Within r2SCAN, hexagonal SrLiBi in P63/mmc is found to have a calculated Eg^dir of 1.240 eV.
Zn2SnGeN4 in I-4 (-1% uniaxial strain along [001]) was studied in PBEsol+D3(BJ), where its calculated Eg^dir equals 0.951 eV.
Within BLYP, Rb2AuCl in R-3m is found to have a calculated Eg^dir of 3.187 eV.
Within r2SCAN+rVV10+SOC, AgCuAl2Te4 in I-4 (+2% biaxial strain in the (100) plane) is found to have a calculated Eg^dir of 1.338 eV.
Within DD-r2SCANH, H5NBr2 in Imm2 (at 6 GPa) is found to have a calculated Eg^dir of 7.689 eV.
trigonal ScSnIO6 in P312 (under biaxial strain of +2.4% in the (0001) plane) was studied in HISS, where its calculated Eg^dir equals 2.619 eV.
trigonal GaAl2P3 in P3m1 was studied in HSE06, where its calculated Eg^dir equals 3.048 eV.
Within HISS, rhombohedral Lu4Al3N7 in R3m is found to have a calculated Eg^dir of 2.595 eV and a directionally averaged hole effective mass (harmonic mean) of 0.398 m_e.
rhombohedral GeSi3 in R3m was studied in GW (G0W0@HSE06), where its calculated Eg^dir equals 2.086 eV.
As measured, TlBiS2 (R-3m) has a band gap of 0.4 eV. Within GW (G0W0@HSE06), rhombohedral thallium bismuth sulfide in R3m is found to have a calculated Eg^dir of 1.394 eV.
rhombohedral MgZn3S3Se in R3m was studied in HSE06, where its calculated Eg^dir equals 3.226 eV.
Within HSE06, rhombohedral LaLiSTe in R-3m (under biaxial strain of +0.75% in the (10-10) plane) is found to have a calculated Eg^dir of 3.293 eV, a strain energy Es of 0.648 meV/atom and a mean in-plane normal stress in the tension-positive convention of 0.496 GPa.
trigonal Ba3SrNb2O9 in P-3m1 (under biaxial strain of -1.5% in the (10-10) plane) was studied in HSE06, where its calculated Eg^dir equals 4.592 eV, its strain energy Es equals 3.873 meV/atom and its mean in-plane normal stress in the tension-positive convention equals -2.672 GPa.
tetragonal CsRb2KS2 in P-4m2 was studied in mTASK, where its calculated Eg^dir equals 5.846 eV.
Within revTPSS, Sr2CuO2Cl in R-3m is found to have a calculated Eg^dir of 2.665 eV.
Within HSE12s, Ga2AlBP4 in R3m (-1.5% biaxial strain in the (11-20) plane) is found to have a calculated Eg^dir of 1.561 eV.